An O atom (bonded to 2 In and 1 Ga; 2.65 Å from the defect) at an O vacancy holding one H (charge -1; as H on metal; the missing O was bonded to 1 In and 2 Zn; nearest metals Zn at 1.9 Å, In at 2.4 Å, Zn at 2.8 Å, Ga at 3.2 Å and Ga at 3.4 Å) in low-density amorphous structure of InGaZnO4 at 5.24 grams per cubic centimetre was studied in r2SCAN (remark: such values missed their lab check; a learned potential made the glass; metals trap two of the electrons, and in HSE06 such forms are almost never as stable as charge +1), where its C_Q(¹⁷O) equals 2.99 MHz and its EFG tensor asymmetry equals 0.65.